Simulation summary

When a 2D sheet of CoNiO4 [P2/m] (3-layer) is calculated with PBE+D3(BJ), the work function is 7.67 eV.
We ran r²SCAN+rVV10 on the (111) surface plane of Pt3Hg [Pm-3m] (thickness t = 6.9 Å) and found that its work function is 5.22 eV.